1. gas-phase protolysis WH2Cp2 + (CH3)2NNH2 → WH(CH3N(CH3)NH)Cp2 + H2: transition-state theory with Eckart tunneling on ωB97M-V//ωB97X-D3(BJ) (remark: this method missed its lab check on rates) log10 of the fraction of collisions leading to reaction at 100 °C (high-pressure limit) -43.2, log10 of the fraction of collisions leading to reaction at 200 °C (high-pressure limit) -35.3, log10 of the fraction of collisions leading to reaction at 300 °C (high-pressure limit) -30.2, log10 of the fraction of collisions leading to reaction at 400 °C (high-pressure limit) -26.5